{"formula": "Hf₅Al₂N₃", "sg": "R3̄m", "case": "+0.5% axial strain in the [112̄0] direction", "xc": "PET-MAD-S 1.6 (machine-learned potential)", "volume [A^3/atom]": 15}